Simulation summary

Compound  Space group  Functional  Result
K2SrPbO4  P2/m, No. 10  r2SCAN meta-GGA  oxygen 2p occupation number per atom 5.1; occupied O 2p band center relative to the valence band maximum -0.97 eV
Ba4Pd  I4/mmm, No. 139  r2SCAN+rVV10  ρλ product along the least favorable axis 60.3 ×10⁻¹⁶ Ω m²